Calculated properties

## Ba4Rh2AuZn (space group #187)
r2SCAN+rVV10 results
formation energy: -0.34 eV per atom

## TiTcCoSn (space group #216)
r2SCAN results
formation energy: -0.30 eV per atom

## Ca5YSe6 (space group C2/m)
r2SCAN+rVV10 results
formation energy: -2.28 eV per atom

## Ag2MoO2F4 (space group C2/m)
r2SCAN+rVV10 results
formation energy: -1.78 eV per atom

## La8Au2Si (space group C2/m)
r2SCAN results
formation energy: -0.47 eV per atom

## Ca2Ni4Ga3Sn (space group #115)
r2SCAN results
formation energy: -0.42 eV per atom

## Zn2IBr3 (space group #25)
r2SCAN+rVV10 results
formation energy: -0.92 eV per atom

## AgPtInO4 (space group #74)
r2SCAN results
formation energy: -0.95 eV per atom